Task: estimate the HSE06 on r2SCAN geometries result for a Zn atom (neighbours O at 1.97, 1.98 and 2.00 Å; nearest metal Zn at 2.81 Å; 1.9 Å from the defect) at an O vacancy with one H 2.0 Å away (charge 0; as H on metal; the missing O was bonded to 4 Zn; the metals nearest to the vacant site are Zn at 1.9 Å, Zn at 1.9 Å, Zn at 2.3 Å, Zn at 2.4 Å and Zn at 3.4 Å) in amorphous oxide of In and Zn in the atomic ratio 1:5 (remark: not checked against measurements; a learned potential made the glass; it may ionize in a larger cell; the isotropic part lacks core polarization; this form is never the stable one in HSE06).
Answer: ⁶⁷Zn isotropic hf coupling 220 MHz, ⁶⁷Zn HFC tensor principal value of least magnitude 212 MHz, principal ⁶⁷Zn hyperfine coupling constant of intermediate magnitude 213 MHz and principal value of A(⁶⁷Zn) with the largest magnitude 236 MHz

Task: estimate the HSE06 on r2SCAN geometries result for a Zn atom (neighbours O at 1.96, 1.99, 2.04 and 2.07 Å; nearest metal Ga at 2.62 Å; 3.15 Å from the defect) at an O vacancy holding one H (charge 0; as H on metal; the missing O was bonded to 3 In; nearest metals In at 2.0 Å, In at 2.1 Å, Ga at 2.4 Å, In at 2.6 Å and Ga at 3.1 Å) in amorphous multicomponent oxide with In, Ga and Zn cations in a mole ratio of 2:3:1 (remark: not checked against measurements; a learned potential made the glass; it may ionize in a larger cell; the isotropic part lacks core polarization; this form is never the stable one in HSE06).
Answer: ⁶⁷Zn isotropic hf coupling 59.2 MHz, ⁶⁷Zn HFC tensor principal value of least magnitude 49.2 MHz, principal ⁶⁷Zn hyperfine coupling constant of intermediate magnitude 55.1 MHz and principal value of A(⁶⁷Zn) with the largest magnitude 73.4 MHz

Task: estimate the DFT (r2SCAN) result for a Zn atom (neighbours O at 1.90 and 1.91 Å; H at 1.63 Å; nearest metal Ga at 2.69 Å; 1.55 Å from the defect) at an O vacancy holding one H (charge 0; as H on metal; the missing O was bonded to 1 Ga and 3 Zn; nearest metals Zn at 1.6 Å, Ga at 1.8 Å, Zn at 2.2 Å, Zn at 2.7 Å and Zn at 3.5 Å) in amorphous multicomponent oxide with In, Ga and Zn cations in a mole ratio of 1:3:6 (remark: not checked against measurements; a learned potential made the glass; the isotropic part lacks core polarization; this form is never the stable one in HSE06).
Answer: ⁶⁷Zn isotropic hf coupling 98.0 MHz, ⁶⁷Zn HFC tensor principal value of least magnitude 85.0 MHz, principal ⁶⁷Zn hyperfine coupling constant of intermediate magnitude 89.0 MHz and principal value of A(⁶⁷Zn) with the largest magnitude 121 MHz

Task: estimate the DFT (r2SCAN) result for a Zn atom (neighbours O at 1.96, 2.07 and 2.09 Å; H at 1.82 Å; nearest metal Zn at 2.66 Å; 1.48 Å from the defect) at an O vacancy holding one H (charge 0; as H on metal; the missing O was bonded to 4 Zn; nearest metals Zn at 1.5 Å, Zn at 1.6 Å, Zn at 1.8 Å, Zn at 2.4 Å and Zn at 3.5 Å) in amorphous Ga-Zn oxide (Ga:Zn = 1:2) (remark: not checked against measurements; a learned potential made the glass; the isotropic part lacks core polarization; this form is never the stable one in HSE06).
Answer: ⁶⁷Zn isotropic hf coupling 76.7 MHz, ⁶⁷Zn HFC tensor principal value of least magnitude 65.3 MHz, principal ⁶⁷Zn hyperfine coupling constant of intermediate magnitude 72.9 MHz and principal value of A(⁶⁷Zn) with the largest magnitude 92.0 MHz